* gaseous ZnHI: PBE0-D3(BJ) Zn-H distance (centre to ligand) 1.514 Å, Zn-I distance (centre to ligand) 2.408 Å, intrinsic atomic orbital charge on the central Zn 1.09 e, Bader charge on the central Zn 0.76 e
* an O vacancy holding one H in amorphous Ga-Zn oxide (Ga:Zn = 1:1), charge +1, with H bonded to Ga at 1.55 Å, and 2.71 Å from the nearest O: DFT-r2SCAN (remark: a learned potential made the glass; this method's wavenumbers just missed their lab check) highest harmonic wavenumber of H 1913 cm-1, Bader charge of H -0.39 e
* alpha-aluminum oxide in R-3c, no. 167, Li_Al defect: DFT-HSE06 emission width at 300 K (electron capture at charge -1) 0.82 eV
* In ad-cluster of 3 atoms on Ta(110), non-reacted adsorption configuration: r²SCAN+rVV10 (remark: this method missed its lab check) energy of the heaped or upright form less the flat-lying form 1.05 eV
* C in Fd-3m, Fe migration by the interstitial mechanism, path: the lowest for long-range travel, charge +1: DFT-r2SCAN (remark: this method missed its lab check) migration volume (positive if pressure raises the barrier) 1.5 Å³, slope of the migration barrier with tensile biaxial strain in the (001) plane (minimum over orientations) -148 meV/%, slope of the migration barrier with tensile biaxial strain in the (001) plane (maximum over orientations) -41 meV/%, slope of the migration barrier with tensile strain under uniaxial stress along [110] (minimum over orientations) -103 meV/%, slope of the migration barrier with tensile strain under uniaxial stress along [110] (maximum over orientations) 63 meV/%
* W in Im-3m, As on W's site: RPBE + defect scattering theory (remark: spin-orbit coupling would change it) residual resistivity in the dilute limit 10.9 μΩ cm per at.%
* Ti at the Al(111)/Ti-terminated TiN(111) coincidence interface, 1 solute per 0.90 nm², 13:12 surface unit cell match, twist angle 16.1°, TiN strain -1.7% and -1.7%: RPBE (remark: the same calculation in r2SCAN missed its lab check; an idealized interface, with no sites tried inside the TiN; may depend on the cell's size; the fracture surfaces are metastable; the conductor would break within itself first) Rice-Wang change in the work of separation per solute atom (negative if embrittling) (solute on the Al fracture surface) 0.23 eV
* H-covered Si(001)-2×1, reaction H* + H* → H2(g) (recombinative desorption) at the two atoms of one dimer (Si-H and Ge-H), 2.36 nm² cell: HSE06-D3(BJ)//r²SCAN+rVV10 (remark: not checked against measurements; other bonds change too; the surface rearranged as it relaxed) reaction energy (to the separated products) 1.83 eV, reaction energy (to the adsorbed products, before desorption) 1.74 eV, desorption energy of the gaseous product 0.09 eV
* O vacancy in an orthorhombic-phase Hf0.5Zr0.5O2 stack with TiN(111) top and bottom electrodes and an additional 5.6 O atoms/nm², interface 2, 1.3 Å from the electrode's outermost plane, site bonded to 3 Ti and 1 Zr, 6.3×10¹³ /cm²: DFT-PBEsol (remark: one site in one model; the oxide holds a little charge at the Fermi level; only its sign was checked against measurements) shift of the electron barrier (positive if the effective work function rises) 0.01 eV
* the gas-phase dissociative electron attachment e⁻ + SnCl3I → SnCl2I⁻ + Cl: PBE0-D3(BJ)//ωB97X-D3(BJ) (remark: not checked against measurements) thermochemical threshold energy at 0 K -0.50 eV
* a 6-atom Rh cluster on bare AlN(10-10), lowest flat-lying form: r²SCAN+rVV10 (remark: the flat form isn't level) shortest Rh-Rh distance within the cluster 2.39 Å, shortest distance to a surface N atom 1.98 Å, net Bader charge on the cluster -1.30 e, net Hirshfeld spin moment on the cluster 3.8 μB, adhesion energy against the free cluster frozen in this shape (positive if bound) 11.30 eV
* interstitial hydrogen in amorphous In2O3: DFT-r2SCAN (remark: a learned potential made the glass; the activation energy is too high, to judge by measurements) standard deviation over samples of the long-range migration barrier from the deepest site (charge +1) 0.10 eV
* surface reaction CHC(C)O* + O* ⟶ CC(C)O* + OH* on the Mo(321) slab: harmonic transition-state theory on RPBE//rev-vdW-DF2 log10 of the forward rate constant in s⁻¹ (200 °C, per site at unit coverages) -6.0, log10 of the forward rate constant in s⁻¹ (300 °C, per site at unit coverages) -2.6, log10 of the forward rate constant in s⁻¹ (400 °C, per site at unit coverages) -0.2, log10 of the backward rate constant in s⁻¹ (300 °C, per site at unit coverages) 2.5
* electron-attachment-induced cleavage of vapor-phase C2F5COF into neutral CF3CF2CO and the atomic fluorine anion, parent molecule: pentafluoropropionyl fluoride: B2GP-PLYP-D3(BJ)//ωB97X-D3(BJ) (remark: not checked against measurements) thermochemical threshold energy at 0 K 1.59 eV
* single Cu atom on unsupported 1H-phase WSe2 monolayer with a pore left by removing one W and its full shell of six Se: RPBE on r²SCAN+rVV10 geometries (remark: the same calculation in r2SCAN+rVV10 missed its lab check; the empty opening is metastable) binding energy (at its deepest site, against the free atom, positive if bound) 3.73 eV, energy relative to an adatom on the pristine sheet (at its deepest site) -3.28 eV
* reaction Ni(tmeda)Cl2* + BH2* → Ni(tmeda)Cl* + BH2Cl* on Ni(111), tmeda: tetramethylethylenediamine: optB88-vdW//rev-vdW-DF2 (remark: this method puts whole depositions too far uphill) reaction energy (each species adsorbed separately) -0.73 eV
* a free-standing (001) film of 4 cation layers cut from tetragonal (P42/nmc) ZrO2, indexed on a 3.6 × 3.6 × 5.2 Å cell, with 2 × (O replaced by 2 F) on each face per 26 Å² cell: PBEsol on r²SCAN+rVV10 geometries (remark: not checked against measurements) energy of the crystal that it was cut from relative to the bulk monoclinic (P21/c) phase 78.7 meV per cation
* gaseous Sn(acac)2, name: bis(acetylacetonato)tin: ωB97M-V//ωB97X-D3(BJ) C 2p share of the extra electron's orbital in the relaxed anion 65 %, O 2p share of the extra electron's orbital in the relaxed anion 21 %, H 1s share of the extra electron's orbital in the relaxed anion 9 %, share of the extra electron's orbital in the relaxed anion that lies outside the free atoms' occupied shells 5 %, root-mean-square radius of the extra electron's orbital in the relaxed anion 2.1 Å
* Ni(CH2CHCH2)2 adsorbed on the Ni/Si termination of NiSi(111): rev-vdW-DF2 (remark: this method missed its lab check on binding energies) harmonic free energy of adsorption at 10 Pa (200 °C) -1.78 eV, harmonic free energy of adsorption at 10 Pa (300 °C) -1.49 eV, harmonic free energy of adsorption at 10 Pa (400 °C) -1.21 eV
* ligand redistribution Ni(CH2CHCH2)2(g) + BH3(g) → NiH(CH2CHCH2)(g) + BH2CH2CHCH2(g): ωB97X-D3(BJ) reaction entropy at 298 K and 1 bar 52.1 J/(mol K), zero-point contribution to the reaction enthalpy 3.9 kJ/mol
* neutral Be atom interacting with a second neutral Be atom in vacuum, state: lowest found, energy reference: free atoms: scalar-relativistic Hartree-Fock (remark: not checked against measurements) interaction energy (0.6 Å apart) 43.26 eV, interaction energy (0.7 Å apart) 29.62 eV, interaction energy (0.8 Å apart) 21.54 eV, interaction energy (0.9 Å apart) 16.15 eV, interaction energy (1 Å apart) 12.17 eV, interaction energy (1.1 Å apart) 9.109 eV
* 5-layer stack of H-MoTe2 in AbA BcB AbA BcB AbA stacking, sites labeled bottom to top, uppercase for anions and lowercase for cations: r²SCAN+rVV10 (remark: not checked against measurements) mean electrostatic potential at layer 2's atoms minus layer 1's (from the bottom) -41.8 mV, electron transfer upward from layer 1 to layer 2 1.43 ×10¹² cm⁻², mean electrostatic potential at layer 3's atoms minus layer 2's (from the bottom) 48.1 mV, electron transfer upward from layer 2 to layer 3 -1.59 ×10¹² cm⁻², mean electrostatic potential at layer 4's atoms minus layer 3's (from the bottom) -48.1 mV, electron transfer upward from layer 3 to layer 4 1.59 ×10¹² cm⁻²
* rutile SnO2 in P42/mnm, Au on Sn's site, charge +1, no free-carrier scattering, 1e20 defects/cm³, 300 K, relaxation-time approximation: r²SCAN + T-matrix and Boltzmann transport (remark: this method missed its lab check on dopants that give free carriers; the defect's scattering is probably a little low) phonon frequency (below which 50% of the heat is carried) 2.8 THz, phonon mean free path (below which 50% of the heat is carried) 80 nm
* aluminum in Fm-3m, no. 225, Mn–Mn solute pair (both atoms on Al lattice sites), 108-site supercell, 2.86 Å apart, on lattice sites 2.82 Å apart, sharing 4 host neighbours, parallel moments: DFT-r2SCAN (remark: not checked against measurements) energy of another magnetic state above this one (with antiparallel moments) 0.028 eV